First-principles data

Within ωB97X-D3(BJ), the gas-phase protolysis B(CH3)(NH2)2 + NH3 → B(NH2)3 + CH4 is found to have a r_B–N (new bond in product 1) of 1.43 angstrom, a B-N Mayer BO (bond formed, product 1) of 1.33, a net atomic charge of B in the first product by Hirshfeld partitioning of 0.20 e, a length of the newly formed H–C bond in the second product of 1.10 angstrom and a H-C Mayer BO (bond formed, product 2) of 1.00.